Computed values

| Formula | Symmetry | System | Functional | Result |
|---|---|---|---|---|
| Sc3AsS | #11 | - | DFT (PBEsol) | formation energy -1.41 eV per atom |
| ditungsten boride (W2B) | #140 | Sr substituting for W, 1 in every 16 substituted | PET-OMat-S (machine-learned potential) | substitution energy 5.63 eV |